Calculated properties

At the r2SCAN+rVV10 level, Mo(CO)6 adsorbed on a full inhibitor layer of pyridine (bound by pyridine → C5H4N* + ½ H2; 4.5 per nm²) on bare TiN(100) slab (1.78 nm² periodic slab model) (remark: its electronic state is in doubt) shows a d_min(O_molecule–H_inhibitor) of 2.39 angstrom, a z(Mo, precursor) − z(top heavy atom, undisturbed layer) of 3.2 angstrom and a net Bader charge on the adsorbed molecule of -0.14 e.